At the HSE06 level, the (001) surface of IrLaGe₂ [#63] (4.4 Å thick film) shows a WF of 3.9 eV.

At the HSE06 level, the (100) surface of NbLaPO [#129] (8.0 Å thick film) shows a WF of 3.6 eV.

According to r2SCAN+SOC, the (110) surface of LaYAuZn [P4mm] (10.2 Å film) has a WF of 3.2 eV.

According to GGA-PBEsol, the (100) surface of Cu₃Ni₄ [#139] (6.2 Å thick film) has a WF of 4.7 eV.

At the GGA-PBEsol level, the (0001) surface of MnCo3 [R-3m] (3.9 Å film) shows a WF of 4.9 eV.

At the HSEsol level, the (010) surface of Co₂Fe₃Mn [#65] (11.9 Å thick film) shows a WF of 4.5 eV.

At the r²SCAN level, a freestanding sheet of SnZrTe₂S₂ shows a WF of 5.5 eV.

At the r²SCAN level, the (110) surface of GdRhSi [Pnma] (7.3 Å film) shows a WF of 3.6 eV.

According to rev-vdW-DF2, the (10-11) surface of La2Pd6Sn [P-3m1] (7.7 Å film) has a WF of 3.1 eV.

According to r²SCAN, a film with its surfaces parallel to the (101̄0) planes of In₂Rh (thickness ≈ 13 Å, Mg substituted for the outermost In) has a WF of 3.7 eV.

According to HSE06, the (010) surface of IrZr₂P [#11] (3.8 Å thick film) has a WF of 3.6 eV.

At the HSE06 level, Cl_Se (next to 1 Nb and 2 Ti) in a sheet of TiNb₂Se₆ (sublattice concentration 1/18) shows a WF of 5.2 eV.

According to HISS, a film with its surfaces parallel to the (100) planes of Zn₃Au₂Sc₂ (ca. 9 Å thick, in the ordered crystal's own setting, outermost Au sites occupied by Ag) has a WF of 3.5 eV.

According to HSE06, the (110) surface of Nb₂HfCN₂ [#107] (8.9 Å thick film) has a WF of 2.9 eV.

At the r²SCAN level, the (110) surface of Rh₂MgSi [#225] (4.2 Å thick film) shows a WF of 4.2 eV.

According to r²SCAN, the (110) surface of CuAgYLa [#99] (7.5 Å thick film) has a WF of 3.1 eV.

According to GGA-PBEsol, the (110) surface of Pt₅Co₃ [#123] (7.6 Å thick film) has a WF of 5.3 eV.

At the HISS level, the (101̄0) surface of Ga₂IrBa [#166] (12.3 Å thick film) shows a WF of 3.2 eV.

At the LDA level, the (110) surface of Y5InAl4 [P4/mmm] (7.6 Å film) shows a WF of 3.9 eV.

According to GGA-PBEsol, the (100) surface of GaPtLa₂ [#11] (5.7 Å thick film) has a WF of 2.7 eV.

According to r²SCAN, the (010) surface of Zn₆AuPt₂ [#12] (7.6 Å thick film) has a WF of 4.5 eV.

At the vdW-DF3-opt1 level, the (101) surface of Co₂WTi₃ [#123] (11.5 Å thick film) shows a WF of 4.3 eV.

At the optB88-vdW level, the (100) surface of InPt₂Ca₂ [#15] (9.7 Å thick film) shows a WF of 3.4 eV.

According to r²SCAN, the (010) surface of Sn₂InPd₂RhY₃ [#38] (19.9 Å thick film) has a WF of 3.4 eV.